Computed values

When a neutral Te$_{\mathrm{i}}$ center in Cd$_2$MgSe$_2$Te (P3m1) (24-atom cell, from the pure elements) is calculated with HSE (remark: doubtful: it includes the strain energy of another functional's geometry), the ΔE$_f$ is 2.22 eV.

When a neutral Zn$_{\mathrm{Be}}$ center in ZnBeSe$_2$ (Pmc2$_1$) (32-atom cell, from the pure elements) is calculated with GAM, the ΔE$_f$ is -0.65 eV.

When a neutral v$_{\mathrm{Ti}}$ center in VTi$_2$O$_6$ (P4$_2$/mnm) (36-atom cell, from the pure elements) is calculated with HSE (remark: doubtful: it includes the strain energy of another functional's geometry), the ΔE$_f$ is 9.89 eV.

We ran LDA on a neutral V$_{\mathrm{Pd}}$ center in PdMgSrSi$_2$ (I-4m2) (25-atom cell, from the pure elements) (remark: doubtful: it includes the strain energy of another functional's geometry) and found that its ΔE$_f$ is 2.18 eV.